Computed values

1. Rh2Co, (0001) film, ~13 Å thick ({111} of the parent cubic lattice): PBEsol+DMFT largest lasting moment of a d shell in the paramagnet 0.854 μB, largest instantaneous moment of a d shell 1.666 μB, mass enhancement of the quasiparticles 1.793
2. ordered Ge0.75Si0.25 (space group Cm), neutral missing germanium atom (VGe) (site 2 of 12), 64 atoms per supercell: AK13 calculated widest gap near the Fermi level 0.355 eV, calculated gap between filled and empty levels 0.000 eV
3. MgNi2Al (space group P4/mmm): r2SCAN calculated band gap 0.0 eV
4. ZrCl (space group P-3m1), sheet, 1 layer: r2SCAN+SOC work function 4.5 eV
5. Ti2CO, (110) film, about 8 Å thick, with vanadium in place of the outermost titanium: r2SCAN calculated band gap 0.0 eV
6. Zr2ZnAl (space group I4/mmm), (100) surface, 6.4 Å film: LDA (remark: doubtful: it includes the strain energy of another functional's geometry) surface energy 2.0 J/m2
7. Nb5Se4 (space group I4/m), Pt substituting for Nb (12-fold site), 6.67% Pt: r2SCAN+D3(BJ)-ATM density of states within about 0.4 eV of the Fermi level 0.499 states/eV per atom
8. Ni2CuAl (space group Pmmm), (110) surface, t_film = 8.2 Å: PBEsol surface energy 1.9 J/m2